{"compound": "Sn at the Σ7 [1̄11] symmetric tilt boundary with a (321) boundary plane in bcc Mo", "system": "substitutional at a Mo site 2.3 Å from the GB plane, one solute per 0.93 nm²", "method": "r2SCAN", "remark": "this method missed its lab check", "segregation energy from substitutional solution in bulk molybdenum (negative when the solute is bound) [eV]": -0.47}